- Dy2SiTe (Pm, no. 6): GGA-PBEsol (remark: 4f moments left out) magnetic moment 0.00 μ_B/atom
- Ti2GeO6 (C2, no. 5): r2SCAN meta-GGA magnetic moment 0.00 μ_B/atom
- SrCa3B16O28 (Pm, no. 6): r2SCAN meta-GGA magnetic moment 0.00 μ_B/atom
- hexagonal Ge2Sb2Te5 (P-3m1, no. 164): r2SCAN+D4 magnetic moment 0.00 μ_B/atom
- type-VII clathrate SrB3C3: r2SCAN meta-GGA magnetic moment 0.00 μ_B/atom
- Mn2VCl6 (P-31m, no. 162): r2SCAN+U+rVV10 magnetic moment 0.78 μ_B/atom
- CsK2Cu2Cl7 (Cmce, no. 64): r2SCAN+rVV10 magnetic moment 0.00 μ_B/atom
- Ta3SI7 (P3m1, no. 156): r2SCAN+rVV10 magnetic moment 0.00 μ_B/atom